Within DFT (r2SCAN), the (001) surface plane of Ba₂MgO₃ (C2/c) (O-terminated, with Ba beneath, from the bulk band edges) is found to have an electron affinity of 0.56 eV.